First-principles data

molybdenum in place of an ruthenium atom in amorphous Ru50Zr50, site-averaged | DFT (r2SCAN) (remark: not checked against measurements; a learned potential made the glass; sites were chosen for an easy hop of the host's atom) | migration energy for exchange with a neighbouring Ru vacancy 1.12 eV
tantalum in place of an ruthenium atom in amorphous Ru37Ta37N26, site-averaged | PBEsol on r2SCAN geometries (remark: not checked against measurements; a learned potential made the glass; some hops end in hardly any well; only 1 site gave a value; sites were chosen for an easy hop of the host's atom) | migration energy for exchange with a neighbouring Ru vacancy 1.27 eV | vacancy-hop activation energy relative to Ru self-diffusion (migration barrier difference minus binding energy) -0.67 eV